Computed values

[r2SCAN+SOC] rhombohedral LaYSbTe in R3m: density of states within about 0.2 eV of the Fermi level = 0.420 states/eV per atom, mean Fermi velocity = 6.295 10⁵ m/s
[GGA-PBEsol] Ru3Al5 in Amm2, on the lattice of Ag3Al5: density of states within about 0.2 eV of the Fermi level = 0.769 states/eV per atom
[rSCAN] rhombohedral tungsten gallium carbide (W2GaC) in R3m, +2.4% biaxial strain in the (0001) plane: density of states within about 0.2 eV of the Fermi level = 0.541 states/eV per atom, mean Fermi velocity = 5.253 10⁵ m/s
[DFT-LDA] cubic Mg-Au-In compound Mg2AuIn in Fm-3m: density of states within about 0.2 eV of the Fermi level = 0.313 states/eV per atom, elastic constant C11 = 73.03 GPa, elastic constant C12 = 73.67 GPa, elastic constant C44 = 36.80 GPa
[r2SCAN+SOC] hexagonal Y-Sc-Al compound YScAl6 in P-6m2: density of states within about 0.2 eV of the Fermi level = 0.348 states/eV per atom
[DFT-LDA] orthorhombic W-Co-Pt compound WCoPt in Imm2, +2% uniaxial strain along [010], other dimensions held: density of states within about 0.2 eV of the Fermi level = 0.806 states/eV per atom, mean Fermi velocity = 3.970 10⁵ m/s, energy relative to the unstrained cell = 6.971 meV/atom, uniaxial stress, positive in tension = 8.421 GPa
[rSCAN] cubic BaFeO3, at 6 GPa: density of states within about 0.2 eV of the Fermi level = 0.152 states/eV per atom, spin polarisation near the Fermi level = 37.41 %, largest spin moment on one atom = 3.389 μB
[WC] tetragonal La-Au-Zn compound LaAu2Zn2 in I4/mmm: density of states within about 0.2 eV of the Fermi level = 0.579 states/eV per atom
[r²SCAN] Sc3PdN in I4/mcm: density of states within about 0.2 eV of the Fermi level = 0.976 states/eV per atom
[MS0] tetragonal Nb-Au compound NbAu3 in P4/nmm: density of states within about 0.2 eV of the Fermi level = 0.730 states/eV per atom
[WC] tetragonal Mg-Ti-Cd compound Mg2TiCd in P4/mmm (remark: not the ground state): density of states within about 0.2 eV of the Fermi level = 0.878 states/eV per atom, mean Fermi velocity = 3.322 10⁵ m/s, spin polarisation near the Fermi level = -7.49 %, largest spin moment on one atom = 0.657 μB
[GGA-PBEsol] CaTiPt2In in I-4m2: density of states within about 0.2 eV of the Fermi level = 0.926 states/eV per atom
[r²SCAN] rhombohedral ruthenium germanide (RuGe) in R-3m: density of states within about 0.2 eV of the Fermi level = 1.190 states/eV per atom, mean Fermi velocity = 2.896 10⁵ m/s, Drude plasma energy (mean over directions) = 5.231 eV, Drude plasma energy (in the basal plane) = 5.609 eV, Drude plasma energy (along c) = 4.380 eV, resistivity times mean free path, ρλ (mean over directions) = 6.846 10⁻¹⁶ Ω m²
[BEEF-vdW] trigonal tin germanide (SnGe) in P-3m1: density of states within about 0.2 eV of the Fermi level = 0.241 states/eV per atom, mean Fermi velocity = 3.873 10⁵ m/s
[DFT-LDA] tetragonal V-Mo-Ir compound V2MoIr in P4/mmm: density of states within about 0.2 eV of the Fermi level = 1.114 states/eV per atom, mean Fermi velocity = 3.113 10⁵ m/s
[TASK] orthorhombic Ge2Si5C in Cmm2: density of states within about 0.2 eV of the Fermi level = 0.034 states/eV per atom
[HSE] rhombohedral zirconium indium carbide (Zr2InC) in R3m: density of states within about 0.2 eV of the Fermi level = 0.210 states/eV per atom, mean Fermi velocity = 6.767 10⁵ m/s
[r²SCAN] orthorhombic niobium hafnium tantalum carbide (NbHfTaC3) in Imm2: density of states within about 0.2 eV of the Fermi level = 0.280 states/eV per atom, Drude plasma energy (mean over directions) = 6.350 eV, resistivity times mean free path, ρλ (mean over directions) = 10.13 10⁻¹⁶ Ω m²
[r²SCAN] tetragonal calcium indium gallium nitride (Ca2InGaN2) in P4mm, at 9 GPa: density of states within about 0.2 eV of the Fermi level = 0.125 states/eV per atom
[rev-vdW-DF2+SOC] tetragonal V-Fe-Pt compound VFePt2 in P4/mmm (remark: doubtful): density of states within about 0.2 eV of the Fermi level = 0.889 states/eV per atom, largest spin moment on one atom = 2.445 μB, largest orbital moment on one atom, in size = 0.069 μB
[PBEsol+SOC] Na2MoBr6 in R-3, -4.5% uniaxial strain along [11-20], other dimensions held: density of states within about 0.2 eV of the Fermi level = 0.570 states/eV per atom, largest spin moment on one atom = 1.682 μB, largest orbital moment on one atom, in size = 0.147 μB
[r2SCAN+SOC] tetragonal Tl2PBi in I-42d, on the lattice of In2PBi: density of states within about 0.2 eV of the Fermi level = 0.092 states/eV per atom
[HSE] tetragonal InB4P3As2 in I-4m2: density of states within about 0.2 eV of the Fermi level = 0.145 states/eV per atom
[WC] trigonal Zn-Al compound Zn2Al in P-3m1 (remark: doubtful: the k-mesh, or the interpolation on it, may be too coarse): density of states within about 0.2 eV of the Fermi level = 0.229 states/eV per atom